First-principles data

At the transition-state theory on RPBE with PBEsol's prefactor level, an individual Cr adatom at the Hf(0001) B-step with triangular microfacets (remark: the same calculation in r2SCAN+rVV10 missed its lab check on barriers; the search for paths was incomplete; a saddle lies slightly off the traced path) shows a rate per path of descending the step by a hop (25 °C) of 8.5e-05 s⁻¹, a rate per path of descending the step by a hop (100 °C) of 0.17 s⁻¹, a rate per path of descending the step by a hop (250 °C) of 1000 s⁻¹ and a rate per path of descending the step by a hop (400 °C) of 130000 s⁻¹.